Simulation summary

alpha-cristobalite SiO2 (101) surface carrying 4.9 × 10¹⁴ single silanols/cm², band of the Hf-N stretch of NH2 bonded to Hf (mixed with the rock of NH2 bonded to Hf; one mode per cell) at the reacting site after the step O-HfI3* + NH3 → O-HfI2(NH2)* + HI (earlier: HfI4 binds at O-H and loses I as HI), computational cell 1.6 nm² in area by r2SCAN+rVV10 (remark: such values missed their lab check in r2SCAN+rVV10; the product may have lower forms) → ν̃_harm 597 cm⁻¹, ν̃_harm with H replaced by ²H 536 cm⁻¹